Simulation summary

HSE06 run on ferroelectric orthorhombic HfO₂, substitutional fluorine on the oxygen site, on the 4a site with 3 Hf + 1 O neighbours at a mean 2.21 Å finished: distance between F and its nearest neighbor Hf in the -1 charge state = 2.20 Å, Δr(F) from the lattice site, q = -1 = 0.08 Å